formula & symmetry & functional & result \\
\hline
ordered Hf$_{0.25}$Zr$_{0.75}$N & R-3m, #166 & r²SCAN & Im ε$_{inter}$ at ħω = 3 eV 0.65; Im ε$_{inter}$ at ħω = 5 eV 3.3 \\
AlCuLa & P-62m, #189 & r²SCAN & Im ε$_{inter}$ at ħω = 3 eV 11; Im ε$_{inter}$ at ħω = 5 eV 8.7 \\
Ba2IrPdGe & P4/nmm & r²SCAN & Im ε$_{inter}$ at ħω = 3 eV 13; Im ε$_{inter}$ at ħω = 5 eV 5.5 \\
Pt$_5$ScZn$_4$ & P4/mmm, #123 & r²SCAN & Im ε$_{inter}$ at ħω = 0.5 eV 52; Im ε$_{inter}$ at ħω = 0.75 eV 59; Im ε$_{inter}$ at ħω = 1 eV 45; Im ε$_{inter}$ at ħω = 1.25 eV 38; Im ε$_{inter}$ at ħω = 1.5 eV 27; Im ε$_{inter}$ at ħω = 2 eV 16 \\
CaCd$_4$ & Immm, #71 & r²SCAN & Im ε$_{inter}$ at ħω = 0.5 eV 50; Im ε$_{inter}$ at ħω = 0.75 eV 34; Im ε$_{inter}$ at ħω = 1 eV 22; Im ε$_{inter}$ at ħω = 1.25 eV 31; Im ε$_{inter}$ at ħω = 1.5 eV 30; Im ε$_{inter}$ at ħω = 2 eV 17 \\
Cu$_2$IrSc$_3$ & P-3m1, #164 & r²SCAN & Im ε$_{inter}$ at ħω = 0.5 eV 71; Im ε$_{inter}$ at ħω = 0.75 eV 39; Im ε$_{inter}$ at ħω = 1 eV 26; Im ε$_{inter}$ at ħω = 1.25 eV 14; Im ε$_{inter}$ at ħω = 1.5 eV 9.8; Im ε$_{inter}$ at ħω = 2 eV 10 \\
CaGa$_6$Ir$_4$ & I-42m, #121 & r²SCAN & Im ε$_{inter}$ at ħω = 0.5 eV 59; Im ε$_{inter}$ at ħω = 0.75 eV 55; Im ε$_{inter}$ at ħω = 1 eV 32; Im ε$_{inter}$ at ħω = 1.25 eV 25; Im ε$_{inter}$ at ħω = 1.5 eV 22; Im ε$_{inter}$ at ħω = 2 eV 14 \\
SrAu4In6 & I-42m & r²SCAN & Im ε$_{inter}$ at ħω = 0.5 eV 103; Im ε$_{inter}$ at ħω = 0.75 eV 65; Im ε$_{inter}$ at ħω = 1 eV 56; Im ε$_{inter}$ at ħω = 1.25 eV 38; Im ε$_{inter}$ at ħω = 1.5 eV 31; Im ε$_{inter}$ at ħω = 2 eV 20 \\
Cu$_4$LaSi$_2$ & Cmmm, #65 & r²SCAN & Im ε$_{inter}$ at ħω = 3 eV 11; Im ε$_{inter}$ at ħω = 5 eV 7.9 \\
AgMg$_5$Rh$_2$ & Pbam, #55 & r²SCAN & Im ε$_{inter}$ at ħω = 3 eV 13; Im ε$_{inter}$ at ħω = 5 eV 3.7 \\
La4Ir2Ag5 & P2/m & r²SCAN & Im ε$_{inter}$ at ħω = 3 eV 9.9; Im ε$_{inter}$ at ħω = 5 eV 6.8 \\
IrSrTi & P4/nmm, #129 & r²SCAN & Im ε$_{inter}$ at ħω = 3 eV 8.7; Im ε$_{inter}$ at ħω = 5 eV 9.0 \\
B$_2$GaNi$_7$ & I4/mmm, #139 & r²SCAN & Im ε$_{inter}$ at ħω = 0.5 eV 71; Im ε$_{inter}$ at ħω = 0.75 eV 74; Im ε$_{inter}$ at ħω = 1 eV 53; Im ε$_{inter}$ at ħω = 1.25 eV 38; Im ε$_{inter}$ at ħω = 1.5 eV 33; Im ε$_{inter}$ at ħω = 2 eV 21 \\
tetragonal MgNiRh2N & P4/mmm & r²SCAN & Im ε$_{inter}$ at ħω = 3 eV 7.7; Im ε$_{inter}$ at ħω = 5 eV 6.4 \\
Ta2WMo6 & C2/m & r²SCAN & Im ε$_{inter}$ at ħω = 0.5 eV 49; Im ε$_{inter}$ at ħω = 0.75 eV 31; Im ε$_{inter}$ at ħω = 1 eV 37; Im ε$_{inter}$ at ħω = 1.25 eV 35; Im ε$_{inter}$ at ħω = 1.5 eV 33; Im ε$_{inter}$ at ħω = 2 eV 28 \\
Au$_2$MnPt & P4/mmm, #123 & r²SCAN & Im ε$_{inter}$ at ħω = 0.5 eV 29; Im ε$_{inter}$ at ħω = 0.75 eV 45; Im ε$_{inter}$ at ħω = 1 eV 45; Im ε$_{inter}$ at ħω = 1.25 eV 43; Im ε$_{inter}$ at ħω = 1.5 eV 41; Im ε$_{inter}$ at ħω = 2 eV 26 \\
CaLa$_3$Se$_6$Y$_2$ & C2/m, #12 & r2SCAN+rVV10 & Im ε$_{inter}$ at ħω = 0.5 eV 43; Im ε$_{inter}$ at ħω = 0.75 eV 9.5; Im ε$_{inter}$ at ħω = 1 eV 3.7; Im ε$_{inter}$ at ħω = 1.25 eV 2.2; Im ε$_{inter}$ at ħω = 1.5 eV 1.8; Im ε$_{inter}$ at ħω = 2 eV 3.0 \\
Ga$_3$Nb$_2$Zn$_3$ & Pmmm, #47 & r²SCAN & Im ε$_{inter}$ at ħω = 3 eV 16; Im ε$_{inter}$ at ħω = 5 eV 15 \\
ZrMn2BC & Cmcm & r²SCAN & Im ε$_{inter}$ at ħω = 3 eV 17; Im ε$_{inter}$ at ħω = 5 eV 11 \\
FeGeMnNb & F-43m, #216 & r²SCAN & Im ε$_{inter}$ at ħω = 0.5 eV 66; Im ε$_{inter}$ at ħω = 0.75 eV 48; Im ε$_{inter}$ at ħω = 1 eV 35; Im ε$_{inter}$ at ħω = 1.25 eV 30; Im ε$_{inter}$ at ħω = 1.5 eV 28; Im ε$_{inter}$ at ħω = 2 eV 19 \\
AuSn & Pnma & r²SCAN & Im ε$_{inter}$ at ħω = 0.5 eV 115; Im ε$_{inter}$ at ħω = 0.75 eV 52; Im ε$_{inter}$ at ħω = 1 eV 32; Im ε$_{inter}$ at ħω = 1.25 eV 30; Im ε$_{inter}$ at ħω = 1.5 eV 29; Im ε$_{inter}$ at ħω = 2 eV 26 \\
AsCoCr & P-62m, #189 & r²SCAN & Im ε$_{inter}$ at ħω = 0.5 eV 19; Im ε$_{inter}$ at ħω = 0.75 eV 21; Im ε$_{inter}$ at ħω = 1 eV 29; Im ε$_{inter}$ at ħω = 1.25 eV 27; Im ε$_{inter}$ at ħω = 1.5 eV 21; Im ε$_{inter}$ at ħω = 2 eV 22 \\
AsCV$_3$ & Cmcm, #63 & r²SCAN & Im ε$_{inter}$ at ħω = 3 eV 12; Im ε$_{inter}$ at ħω = 5 eV 13 \\
GaRe$_4$Ti$_5$ & P4/mmm, #123 & r²SCAN & Im ε$_{inter}$ at ħω = 0.5 eV 59; Im ε$_{inter}$ at ħω = 0.75 eV 44; Im ε$_{inter}$ at ħω = 1 eV 35; Im ε$_{inter}$ at ħω = 1.25 eV 18; Im ε$_{inter}$ at ħω = 1.5 eV 17; Im ε$_{inter}$ at ħω = 2 eV 23 \\